First-principles data

According to r2SCAN+rVV10, LiMgH3 [R3c] has an elastic shear modulus of 36 GPa and an elastic modulus (E) of 84 GPa.